At the HSE06 on r²SCAN geometries level, an In atom (neighbours O at 2.04, 2.06, 2.08 and 2.14 Å; nearest metal Ga at 2.87 Å; 2.43 Å from the defect) at an O vacancy (charge +2; the missing O was bonded to 2 In and 1 Ga; nearest metals Ga at 1.9 Å, In at 2.4 Å, In at 2.6 Å, Ga at 3.5 Å and Ga at 3.5 Å) in melt-quenched amorphous InGaZnO4 (quench rate 270 K/ps) (remark: such values missed their lab check, which had only other elements; a learned potential made the glass) shows a ¹¹⁵In quadrupolar coupling constant C_Q of 302 MHz and an EFG asymmetry parameter η of 0.62. At the DFT-r2SCAN level, an In atom (bonded to 5 O; 3.79 Å from the defect) at an O vacancy holding two H (charge +2; as one H on metal and a hydroxyl; the missing O was bonded to 1 In, 1 Ga and 1 Zn; nearest metals Ga at 1.8 Å, Zn at 2.1 Å, In at 2.1 Å, Ga at 3.0 Å and Zn at 3.6 Å) in amorphous mixed oxide of indium, gallium and zinc in the atomic proportions 2:1:1 (remark: such values missed their lab check, which had only other elements; a learned potential made the glass; includes a lasting rearrangement of the glass) shows a ¹¹⁵In quadrupolar coupling constant C_Q of 167 MHz and an EFG asymmetry parameter η of 0.82. According to LAK on r²SCAN geometries, an In atom (bonded to 6 O; 2.89 Å from the defect) at interstitial H (charge +1; as a hydroxyl; nearest metals In at 2.4 Å, In at 2.8 Å, Zn at 2.8 Å, In at 2.8 Å and In at 2.9 Å) in amorphous mixed oxide of indium, gallium and zinc in the atomic proportions 3:1:1 (remark: such values missed their lab check, which had only other elements; a learned potential made the glass) has a ¹¹⁵In quadrupolar coupling constant C_Q of 162 MHz.